Computed values

## SiH2SiH2* dissociation to 2 SiH2* on the Si termination of CoSi2(111)
harmonic transition-state theory on r2SCAN+rVV10//rev-vdW-DF2 results
remark: the same calculation in rev-vdW-DF2 missed its lab check on barriers; a bond is so stretched that an adsorbate may be little more than its pieces; no saddle was found on the path
decadic logarithm of the forward rate coefficient in s⁻¹ at 200 °C: 13.0
decadic logarithm of the forward rate coefficient in s⁻¹ at 300 °C: 13.1
decadic logarithm of the forward rate coefficient in s⁻¹ at 400 °C: 13.1

## SiBr2CH3(a) → SiBrCH3(a) + Br(a) on the Si-terminated (110) face of Mo3Si
harmonic transition-state theory on RPBE//rev-vdW-DF2 results
decadic logarithm of the forward rate coefficient in s⁻¹ at 200 °C: 10.5
decadic logarithm of the forward rate coefficient in s⁻¹ at 300 °C: 10.9
decadic logarithm of the forward rate coefficient in s⁻¹ at 400 °C: 11.2
log₁₀(k_−1/s⁻¹), reverse step, per site with θ = 1 for each reacting adsorbate, T = 300 °C: 10.5

## Al(C2H5)F* dissociation into AlF* and C2H5* on the Al/Co-terminated CoAl(110) surface
harmonic transition-state theory on rev-vdW-DF2 results
remark: this method missed its lab check on barriers
decadic logarithm of the forward rate coefficient in s⁻¹ at 200 °C: 9.6
decadic logarithm of the forward rate coefficient in s⁻¹ at 300 °C: 10.0
decadic logarithm of the forward rate coefficient in s⁻¹ at 400 °C: 10.3
log₁₀(k_−1/s⁻¹), reverse step, per site with θ = 1 for each reacting adsorbate, T = 300 °C: 8.0

## decomposition of surface-bound CH3NC(CH3)NCHO to surface-bound CH3NC(CH3)NCO and hydrogen adatom on Cu(111)
harmonic transition-state theory on rev-vdW-DF2 results
remark: this method missed its lab check on barriers
decadic logarithm of the forward rate coefficient in s⁻¹ at 200 °C: 2.1
decadic logarithm of the forward rate coefficient in s⁻¹ at 300 °C: 4.2
decadic logarithm of the forward rate coefficient in s⁻¹ at 400 °C: 5.6
log₁₀(k_−1/s⁻¹), reverse step, per site with θ = 1 for each reacting adsorbate, T = 300 °C: 8.8

## c-C5(ads) → CCCCC(ads) on Ru(10-15), ring-C5: a ring of bare carbon atoms
harmonic transition-state theory on rev-vdW-DF2 results
remark: this method missed its lab check on barriers
decadic logarithm of the forward rate coefficient in s⁻¹ at 200 °C: 11.8
decadic logarithm of the forward rate coefficient in s⁻¹ at 300 °C: 12.1
decadic logarithm of the forward rate coefficient in s⁻¹ at 400 °C: 12.3
base-10 logarithm of the reverse reaction rate constant in s⁻¹ at 300 °C: -5.1

## surface step H2* + Br* → HBr* + H* over Al-terminated Al3Ta(110)
harmonic transition-state theory on rev-vdW-DF2 results
remark: this method missed its lab check on barriers
200 °C forward rate constant per site at unit coverages, log10(k/s⁻¹): -5.8
300 °C forward rate constant per site at unit coverages, log10(k/s⁻¹): -3.1
400 °C forward rate constant per site at unit coverages, log10(k/s⁻¹): -1.1
log₁₀(k_−1/s⁻¹), reverse step, per site with θ = 1 for each reacting adsorbate, T = 300 °C: 12.3

## CHNH* → HCN* + H* on the Sc/Si-terminated ScSi(010) surface (lattice constants c < a < b)
harmonic transition-state theory on RPBE//rev-vdW-DF2 results
decadic logarithm of the forward rate coefficient in s⁻¹ at 200 °C: 0.7
decadic logarithm of the forward rate coefficient in s⁻¹ at 300 °C: 2.9
decadic logarithm of the forward rate coefficient in s⁻¹ at 400 °C: 4.5
log₁₀(k_−1/s⁻¹), reverse step, per site with θ = 1 for each reacting adsorbate, T = 300 °C: -0.1

## reaction Mo((CH3)3CN)2(N(CH3)2)* → Mo((CH3)3CN)2* + N(CH3)2* on Mo(321)
harmonic transition-state theory on rev-vdW-DF2 results
remark: this method missed its lab check on barriers
decadic logarithm of the forward rate coefficient in s⁻¹ at 200 °C: 7.6
decadic logarithm of the forward rate coefficient in s⁻¹ at 300 °C: 8.7
decadic logarithm of the forward rate coefficient in s⁻¹ at 400 °C: 9.4
log₁₀(k_−1/s⁻¹), reverse step, per site with θ = 1 for each reacting adsorbate, T = 300 °C: -2.4

## CH2CH* → CH2C* + H* on the Si-terminated (10-11) surface of hexagonal MoSi2
harmonic transition-state theory on rev-vdW-DF2 results
remark: this method missed its lab check on barriers
decadic logarithm of the forward rate coefficient in s⁻¹ at 200 °C: 2.7
decadic logarithm of the forward rate coefficient in s⁻¹ at 300 °C: 4.6
decadic logarithm of the forward rate coefficient in s⁻¹ at 400 °C: 5.9
log₁₀(k_−1/s⁻¹), reverse step, per site with θ = 1 for each reacting adsorbate, T = 300 °C: 3.6

## surface step SiHCl2(ads) → SiHCl(ads) + Cl(ads) on CsCl-structured RuSi(110) with mixed Ru/Si termination
harmonic transition-state theory on RPBE//rev-vdW-DF2 results
decadic logarithm of the forward rate coefficient in s⁻¹ at 200 °C: 3.9
decadic logarithm of the forward rate coefficient in s⁻¹ at 300 °C: 5.4
decadic logarithm of the forward rate coefficient in s⁻¹ at 400 °C: 6.5
log₁₀(k_−1/s⁻¹), reverse step, per site with θ = 1 for each reacting adsorbate, T = 300 °C: 10.7

## Ni(CH2CHCH2)2(ads) → Ni(CH2CHCH2)(CH2CCH2)(ads) + H(ads) on Ni-terminated δ-Ni2Si(100) (axes b < a < c)
harmonic transition-state theory on optB88-vdW//rev-vdW-DF2 results
remark: the same calculation in rev-vdW-DF2 missed its lab check on barriers
decadic logarithm of the forward rate coefficient in s⁻¹ at 200 °C: 5.2
decadic logarithm of the forward rate coefficient in s⁻¹ at 300 °C: 6.6
decadic logarithm of the forward rate coefficient in s⁻¹ at 400 °C: 7.6
log₁₀(k_−1/s⁻¹), reverse step, per site with θ = 1 for each reacting adsorbate, T = 300 °C: 6.8
log10 of the reactive sticking coefficient at 300 °C: 0.0

## reaction Al(N(CH3)2)2(acac)* → Al(N(CH3)2)2* + acac* on Al-terminated θ-CuAl2(001), acac: acetylacetonate
harmonic transition-state theory on rev-vdW-DF2 results
remark: this method missed its lab check on barriers; the surface itself rearranges; DFT didn't follow the whole path
decadic logarithm of the forward rate coefficient in s⁻¹ at 200 °C: -0.4
decadic logarithm of the forward rate coefficient in s⁻¹ at 300 °C: 1.9
decadic logarithm of the forward rate coefficient in s⁻¹ at 400 °C: 3.5
log₁₀(k_−1/s⁻¹), reverse step, per site with θ = 1 for each reacting adsorbate, T = 300 °C: 2.0
log10 of the reactive sticking coefficient at 300 °C: 0.0

## *Mo(NH)(PF3)3 → *Mo(PF3)3 + *NH on β-Mo2N(001) (Mo/N-terminated)
harmonic transition-state theory on r2SCAN+rVV10//rev-vdW-DF2 results
remark: the same calculation in rev-vdW-DF2 missed its lab check on barriers
decadic logarithm of the forward rate coefficient in s⁻¹ at 200 °C: 7.2
decadic logarithm of the forward rate coefficient in s⁻¹ at 300 °C: 8.3
decadic logarithm of the forward rate coefficient in s⁻¹ at 400 °C: 9.1
log₁₀(k_−1/s⁻¹), reverse step, per site with θ = 1 for each reacting adsorbate, T = 300 °C: 8.7

## CO* dissociation to C* and O* on TaSi2(10-12) terminated by Si
harmonic transition-state theory on optB88-vdW//rev-vdW-DF2 results
remark: the same calculation in rev-vdW-DF2 missed its lab check on barriers
decadic logarithm of the forward rate coefficient in s⁻¹ at 200 °C: 1.4
decadic logarithm of the forward rate coefficient in s⁻¹ at 300 °C: 3.2
decadic logarithm of the forward rate coefficient in s⁻¹ at 400 °C: 4.5
log10 of the reactive sticking coefficient at 300 °C: -0.9

## Ti(NH2)F3* dissociation into TiF3* and NH2* on the N/Ti-terminated TiN(100) surface
harmonic transition-state theory on optB88-vdW//rev-vdW-DF2 results
remark: the same calculation in rev-vdW-DF2 missed its lab check on barriers
decadic logarithm of the forward rate coefficient in s⁻¹ at 200 °C: -6.1
decadic logarithm of the forward rate coefficient in s⁻¹ at 300 °C: -2.6
decadic logarithm of the forward rate coefficient in s⁻¹ at 400 °C: -0.1
log₁₀(k_−1/s⁻¹), reverse step, per site with θ = 1 for each reacting adsorbate, T = 300 °C: 11.1

## elementary step SiHN(C(CH3)(NCH3))(CH3)* → SiH* + Me-amd* on the (111) surface of rhodium, Me-amd: N,N'-dimethylacetamidinate
harmonic transition-state theory on RPBE//rev-vdW-DF2 results
decadic logarithm of the forward rate coefficient in s⁻¹ at 200 °C: 11.0
decadic logarithm of the forward rate coefficient in s⁻¹ at 300 °C: 11.4
decadic logarithm of the forward rate coefficient in s⁻¹ at 400 °C: 11.6
log₁₀(k_−1/s⁻¹), reverse step, per site with θ = 1 for each reacting adsorbate, T = 300 °C: 8.2

## breakdown of CCHCHCCCHCC already adsorbed on iridium (211) into CCHCHCCCHC* and adsorbed C
harmonic transition-state theory on optB88-vdW//rev-vdW-DF2 results
remark: the same calculation in rev-vdW-DF2 missed its lab check on barriers
decadic logarithm of the forward rate coefficient in s⁻¹ at 200 °C: -0.5
decadic logarithm of the forward rate coefficient in s⁻¹ at 300 °C: 2.0
decadic logarithm of the forward rate coefficient in s⁻¹ at 400 °C: 3.7
log₁₀(k_−1/s⁻¹), reverse step, per site with θ = 1 for each reacting adsorbate, T = 300 °C: 1.4

## reaction BC* → B* + C* on Al/Sc-terminated Al3Sc(111)
harmonic transition-state theory on r2SCAN+rVV10//rev-vdW-DF2 results
remark: the same calculation in rev-vdW-DF2 missed its lab check on barriers
decadic logarithm of the forward rate coefficient in s⁻¹ at 200 °C: 0.7
decadic logarithm of the forward rate coefficient in s⁻¹ at 300 °C: 2.8
decadic logarithm of the forward rate coefficient in s⁻¹ at 400 °C: 4.3

## RuH2(PF3)4* + H* → RuH(PF3)4* + H2* on Al-terminated RuAl(100)
harmonic transition-state theory on r2SCAN+rVV10//rev-vdW-DF2 results
remark: the same calculation in rev-vdW-DF2 missed its lab check on barriers
200 °C forward rate constant per site at unit coverages, log10(k/s⁻¹): 12.2
300 °C forward rate constant per site at unit coverages, log10(k/s⁻¹): 12.2
400 °C forward rate constant per site at unit coverages, log10(k/s⁻¹): 12.2
log₁₀(k_−1/s⁻¹), reverse step, per site with θ = 1 for each reacting adsorbate, T = 300 °C: 2.7

## reaction Ta((CH3)3CN)(N(CH3)2)(NH2)* → Ta((CH3)3CN)(NH2)* + N(CH3)2* on N-terminated ε-TaN(10-11)
harmonic transition-state theory on optB88-vdW//rev-vdW-DF2 results
remark: the same calculation in rev-vdW-DF2 missed its lab check on barriers
decadic logarithm of the forward rate coefficient in s⁻¹ at 200 °C: 2.3
decadic logarithm of the forward rate coefficient in s⁻¹ at 300 °C: 4.1
decadic logarithm of the forward rate coefficient in s⁻¹ at 400 °C: 5.3
log₁₀(k_−1/s⁻¹), reverse step, per site with θ = 1 for each reacting adsorbate, T = 300 °C: 3.0

## reaction TiCpCl3* + Si* → TiCpCl2* + SiCl* on Si-terminated C49-TiSi2(021) (axes a < c < b)
harmonic transition-state theory on r2SCAN+rVV10//rev-vdW-DF2 results
remark: the same calculation in rev-vdW-DF2 missed its lab check on barriers; a lower path, on which other bonds change too, may exist; the barrier may be too low, as DFT didn't follow the whole path
200 °C forward rate constant per site at unit coverages, log10(k/s⁻¹): 5.4
300 °C forward rate constant per site at unit coverages, log10(k/s⁻¹): 6.4
400 °C forward rate constant per site at unit coverages, log10(k/s⁻¹): 7.2

## NH2(a) → NH(a) + H(a) on the Si-terminated (10-12) face of NbSi2
harmonic transition-state theory on RPBE//rev-vdW-DF2 results
remark: the surface itself rearranges
decadic logarithm of the forward rate coefficient in s⁻¹ at 200 °C: -0.7
decadic logarithm of the forward rate coefficient in s⁻¹ at 300 °C: 1.7
decadic logarithm of the forward rate coefficient in s⁻¹ at 400 °C: 3.4
log₁₀(k_−1/s⁻¹), reverse step, per site with θ = 1 for each reacting adsorbate, T = 300 °C: 0.4

## the reaction H2* + I* → HI* + H* on Si-terminated TiSi(210) (axes b < c < a)
harmonic transition-state theory on rev-vdW-DF2 results
remark: this method missed its lab check on barriers
200 °C forward rate constant per site at unit coverages, log10(k/s⁻¹): -1.0
300 °C forward rate constant per site at unit coverages, log10(k/s⁻¹): 1.3
400 °C forward rate constant per site at unit coverages, log10(k/s⁻¹): 3.0
log₁₀(k_−1/s⁻¹), reverse step, per site with θ = 1 for each reacting adsorbate, T = 300 °C: 10.2

## PO* dissociation to O* and P* on the Al-terminated Al3Ti(110) surface
harmonic transition-state theory on r2SCAN+rVV10//rev-vdW-DF2 results
remark: the same calculation in rev-vdW-DF2 missed its lab check on barriers; the saddle is mainly another motion than the bond's breaking
decadic logarithm of the forward rate coefficient in s⁻¹ at 200 °C: 11.7
decadic logarithm of the forward rate coefficient in s⁻¹ at 300 °C: 11.9
decadic logarithm of the forward rate coefficient in s⁻¹ at 400 °C: 12.0
log₁₀(k_−1/s⁻¹), reverse step, per site with θ = 1 for each reacting adsorbate, T = 300 °C: -3.6